DFT results

Within vdW-DF3-opt2, rhombohedral Nb4SiS8F3 [R3m] is found to have an atomic volume of 20.6 Å³/atom.
monoclinic HgPtO2 [P2_1/c] was studied in r²SCAN, where its atomic volume equals 15.0 Å³/atom.
Within r²SCAN, IrPt2 [P-3m1] is found to have an atomic volume of 14.9 Å³/atom.
hexagonal Sc3WRe5 [P6_3/mcm] was studied in r²SCAN, where its atomic volume equals 17.3 Å³/atom.
K2Na2Hg3MoS8 [P2] was studied in r2SCAN+rVV10, where its atomic volume equals 25.2 Å³/atom.
Within r2SCAN+rVV10, tetragonal LiAlGeTe4 [I-4] is found to have an atomic volume of 31.0 Å³/atom.
triclinic Bi2GeTe5 [P-1] was studied in r2SCAN+rVV10, where its atomic volume equals 35.4 Å³/atom.
tetragonal CeThO4 [I4_1/amd] was studied in HSE06, where its atomic volume equals 13.8 Å³/atom.